La5Si3O [#69], S on the O site (S_{O}), 1/4 substitution
functional: r2SCAN meta-GGA
remark: doubtful: the cells may differ in a second way, such as a distortion that only some of them made, so their differences needn't come from the stated change
lattice parameter a: 11.38 Å
unit cell dimension b: 11.44 Å
lattice parameter c: 14.67 Å

Pd2K4H6BrCl [#44]
functional: TM
electron effective mass m*: 0.71 m_0

Cs2In2As2O [C2/m], (010) surface, 4.3 Å film
functional: DFT (PBEsol)
EA: 1.92 eV

ordered PbSbO2I0.5Cl0.5 [#38]
functional: PBE0
K0: 35 GPa

Ga4AuPd3Sr2 [#115], Zn on the Ga site (Zn_{Ga}) (site 1 of 3), 1/16 substitution
functional: r2SCAN meta-GGA
substitution energy: 0.32 eV

Pb7S5SeTe [Imm2]
functional: SCAN+rVV10
calculated widest band gap in the vicinity of the Fermi level: 0.330 eV
calculated E_gap (HOMO-LUMO): 0.330 eV

Cs4KCuO2Se [P4/mmm], I substituting for Se, 1 in 4
functional: PBEsol+D3(BJ)
remark: doubtful: it includes the strain energy of another functional's geometry
substitution energy: -0.17 eV

SrCa2Ir [Cmcm], neutral Ir vacancy, 24-atom cell, from the pure elements
functional: r²SCAN+SOC
remark: doubtful: it includes the strain energy of another functional's geometry
ΔEf: 1.12 eV